Simulation summary

We ran DFT-r2SCAN on H at the Σ9 (114)[1-10] symmetric tilt grain boundary in bcc W (one solute atom per 0.85 nm²) (remark: this method missed its lab check) and found that its lowest segregation energy, referenced to an interstitial site in bulk W (negative values favour segregation) is -1.07 eV.
We ran DFT-PBEsol on B at the W(001)/TiN(001) coincidence interface (1 solute per 0.80 nm², 8:9 surface unit cell match, twist angle 45°, TiN strain -0.2% and -0.2%) (remark: not checked against measurements; an idealized interface, with no sites tried inside the TiN) and found that its lowest segregation energy, referenced to an interstitial site in bulk W (negative values favour segregation) is -4.18 eV.